DFT results

a mean-field microkinetic model on optB88-vdW//rev-vdW-DF2 (worse than guessing on published processes) run on thermal Ru ALD on Ru(0001) using Ru(C₆H₆)(chd) followed by N₂H₄, doses: 10 Pa for 2 s then 100 Pa for 10 s, with 5 s purges, chd: 1,3-cyclohexadiene (remark: this model missed its lab check; the model has no sink for the precursor's carbon, so any that stays limits growth; no growth of Ru, with solid C favoured; that may be false, as this functional puts deposition too far uphill; a gap in growth may be false, as a full layer can jam in the model) finished: net Ru loading per cycle at T = 100 °C = 0.00 atoms/nm², net Ru loading per cycle at T = 200 °C = 0.00 atoms/nm²
r2SCAN meta-GGA run on copper at the Σ17 (530)[001] symmetric tilt boundary of bcc Mo, substituting for Mo 1.9 Å from the boundary plane, one solute atom per 0.87 nm² (remark: this method missed its lab check) finished: ΔE_seg (bulk Mo substitutional reference, negative = exothermic segregation) = -0.37 eV
r2SCAN meta-GGA run on amorphous In-Ga-Zn-O (In:Ga:Zn = 2:1:1), O atom (bonded to 2 In and 1 Ga; 3.05 Å from the defect) at an O vacancy holding one H (charge -1; as H on metal; the missing O was bonded to 3 In and 1 Zn; nearest metals Zn at 1.9 Å, In at 2.2 Å, In at 2.2 Å, In at 2.8 Å and Zn at 3.5 Å) (remark: not checked against measurements; a learned potential made the glass; it may ionize in a larger cell; metals trap two of the electrons, and in HSE06 such forms are almost never as stable as charge +1; without the cell's charged background, about 0.2 eV higher per unit of positive charge; with the core hole its sign may differ) finished: initial-state chemical shift of the O 1s binding energy from its mean in the defect-free film = -0.15 eV, initial-state chemical shift of the O 1s XPS binding energy from the same atom's defect-free value = 0.03 eV
ωB97M-V//ωB97X-D3(BJ) run on the gas-phase dissociation MoCp(CO)⁺ → Mo(CO)⁺ + Cp (remark: not checked against measurements) finished: dissociation energy at 0 K = 3.91 eV
r2SCAN meta-GGA run on Nb2N in P-31m, Al migration by the vacancy mechanism, on Nb's site, paired with a vacancy of Nb, rich limits set by the pure elements or spontaneous vacancies, ignoring other compounds (remark: this method missed its lab check; diffusion in real samples may be far faster) finished: activation energy of diffusion with equilibrium vacancies, Nb-rich = 5.90 eV, activation energy of diffusion with equilibrium vacancies, N-rich = 4.32 eV
GGA-PBEsol run on Pt in Fm-3m, free-standing 0.23 nm thick (111) film, 1 atomic layer (remark: this method missed its lab check on elements' work functions) finished: work function = 6.79 eV
r2SCAN+rVV10 run on HNEtMe adsorbed on TiN(111), with a full layer of NH in the places of the next N, coverage 1.08 per nm², intact (remark: not checked against measurements; an idealized termination) finished: E_ads (negative for stable adsorption) = -0.48 eV
r2SCAN meta-GGA run on amorphous In-Ga-Zn oxide (In:Ga:Zn = 4:1:1), O atom (bonded to 4 In; 3.88 Å from the defect) at an O vacancy holding one H (charge -1; as H on metal; the missing O was bonded to 3 In and 1 Zn; nearest metals Ga at 1.7 Å, In at 1.7 Å, In at 2.5 Å, In at 2.9 Å and Zn at 3.2 Å) (remark: such values missed their lab check; a learned potential made the glass; metals trap two of the electrons, and in HSE06 such forms are almost never as stable as charge +1) finished: oxygen-17 quadrupolar coupling C_Q = -2.57 MHz, η (EFG) = 0.57